DFT results

| crystal | space group | method | remark | heat of formation [eV/atom] |
|---|---|---|---|---|
| Si3 Ti2 V1 | Amm2 | PET-OMat-S (machine-learned potential) | - | -0.5 |
| C6 Ge2 Si5 Sn3 | R3m | optB88-vdW | doubtful: it includes the strain energy of another functional's geometry | 0.4 |